Computed values

crystal	case	functional	remark	change in adsorption energy from the clean surface (positive if weaker) [eV]
hydrogen adatom on the (211) face of rhodium with a pre-existing adlayer of 2.2 2,4-pentanedionate ligands per nm²	1.78 nm² cell, acac: acetylacetonate	rev-vdW-DF2	this method missed its lab check on clean surfaces; the clean surface's cell may differ in width	0.14
H2O adsorbed on Ru(0001) precovered with 2.9 CH2CHCH2 per nm²	1.02 nm² cell	rev-vdW-DF2	this method missed its lab check on clean surfaces; it binds differently on the clean surface	0.16